DFT results

DFT-r2SCAN gives GaGeSe (R-3m) (temperature: 300, carriers: electrons, doping: 19) a ratio of the maximum n-type power factor along the best axis to the worst-axis power factor at the same carrier concentration (AMSET, 300 K) of 1.0, a maximum n-type thermoelectric figure of merit at 300 K for an assumed κL of 0.22, a deformation potential Ξ of the conduction band of 5.1 eV, a high-frequency dielectric constant used as input to AMSET of 8.4, a static relative permittivity supplied to AMSET of 10.4 and an effective POP energy of 28 meV.